First-principles data

At the hybrid DFT (HSE06) level, ordered MgS0.6Se0.4 (Immm, No. 71) (remark: doubtful) shows a mean electron effective mass of 0.31 electron masses.

At the DFT-LDA level, Sn2Ge6S4Te3Se (Cm) (remark: doubtful: it includes the strain energy of another functional's geometry) shows an energy of mixing from SnGe3S2Se2 and SnGe3S2Te2 in the R3m structure of 3.161 meV/atom.

According to r2SCAN+SOC, a neutral Sn vacancy (5-fold site) in Au2CuSn4 (C2/m) (28-atom cell, from the pure elements) (remark: doubtful: it includes the strain energy of another functional's geometry) has a formation energy of 1.29 eV.

At the r2SCAN+D3(BJ) level, a tellurium atom occupying a phosphorus lattice site in CuIMgP (Pmm2, No. 25) (25% Te doping) shows a density of states within about 0.4 eV of the Fermi level of 0.331 states/eV per atom.

According to MS-PBEl, Ta substituting for Hf in HfTiGe (P31m) (1 in 9) (remark: doubtful: it includes the strain energy of another functional's geometry) has a substitution energy of 0.54 eV.

According to hybrid DFT (HSE06), a phosphorus atom occupying a sulfur lattice site in potassium hydrosulfide (Cmcm, No. 63) (1 of 8 replaced) has a theoretical widest gap near the Fermi level of 1.685 eV, a theoretical gap between filled and empty levels of 1.583 eV, a net spin moment of the cell of 1 μB and a largest spin moment on one atom of 0.357 μB.

According to vdW-DF-cx, the (010) face of InNTi3 (C2/m, No. 12) (4.1 Å thick film) has a work function of 3.32 eV.

At the DFT (r2SCAN) level, a neutral Ru vacancy (site 2 of 2) in Ru4Pt3 (I4/mmm) (35-atom cell, Ru-rich) shows a formation energy of 2.23 eV.

According to HSEsol, the (11-20) face of HgMg2S4Zn (P3m1, No. 156) (8.0 Å thick film) has an electron affinity of 3.70 eV.

According to SevenNet-l3i5+D3(BJ) (machine-learned potential), the (100) face of AsBaFMg (P4/nmm, No. 129) (8.7 Å thick film) has a surface energy of 0.83 J/m².

At the r2SCAN+D3(BJ) level, YbSn3 (Pm-3m) (remark: doubtful) shows a density of states within about 0.2 eV of the Fermi level of 0.241 states/eV per atom and a mean Fermi velocity of 7.775 10⁵ m/s.

At the rev-vdW-DF2 level, a (001) slab of Au2Ba3Ge4 (film thickness ~9 Å, plane indexed on the ordered lattice, La replacing the outermost Ba atoms) shows a density of states within about 0.2 eV of the Fermi level of 0.815 states/eV per atom.

At the HISS+SOC level, the (100) face of O6ScTaZr (P4_2nm, No. 102) (9.6 Å thick film) shows an electron affinity of 3.50 eV.

At the DFT (PBEsol) level, a neutral cesium monovacancy in Cl5Cs2OTa (I4mm, No. 107) (relative to the pure elements, supercell of 36 atoms) shows a formation energy of 5.45 eV.

At the hybrid DFT (HSE06) level, AtOTl3 (P6_3/mmc, No. 194) shows a theoretical widest gap near the Fermi level of 1.737 eV and a theoretical gap between filled and empty levels of 1.737 eV.

According to DFT-LDA, K2SbScTe4 (P2/m, No. 10) (remark: doubtful) has a mean electron effective mass of 0.19 electron masses.

At the MACE-MPA-0 (machine-learned potential) level, neutral vanadium on the nickel site (next to 12 Ni) in Ni7V (Fm-3m, No. 225) (Ni-rich environment, 32 atoms per supercell) shows a formation energy of -1.08 eV.

According to r2SCAN+D3(BJ)-ATM, a rubidium atom occupying a barium lattice site in BaCu3O4 (Cmmm, No. 65) (1 of 4 replaced) has a theoretical gap between filled and empty levels of 0.000 eV.

At the DFT (r2SCAN) level, the (11-20) face of ordered In0.75Al0.25P (R-3m, No. 166) (5.7 Å thick film) shows a mean distance to the nearest neighbour of 2.597 Å, a distance between the film's outermost nuclei of 3.855 Å and a shortest distance between two atoms of 2.411 Å.

According to hybrid DFT (HSE06), a neutral aluminum monovacancy (next to 8 Al and 4 Ta) in Al4TaTi (I-4m2, No. 119) (calculated in a cell of 24 atoms) has a density of states within about 0.4 eV of the Fermi level of 0.361 states/eV per atom.

At the PET-MAD-S 1.6 (machine-learned potential) level, Al7GeTi8 (Immm, No. 71) (closely spaced impurity pair) shows an interaction energy of the pair (negative for attraction) of 0.100 eV.

At the MACE-MPA-0 (machine-learned potential) level, the (10-10) face of GeNi2Zn2 (P-3m1, No. 164) (13.6 Å thick film) shows a surface energy of 1.44 J/m².

At the hybrid DFT (HSE06) level, the (100) face of As2BaNiV (I-4m2, No. 119) (4.0 Å thick film) shows a net magnetic moment of 0.20 μB per atom.

At the DFT-LDA level, a lithium atom occupying an indium lattice site in rock-salt indium monoselenide (1 of 16 replaced) (remark: doubtful: it includes the strain energy of another functional's geometry) shows a substitution energy of -1.59 eV.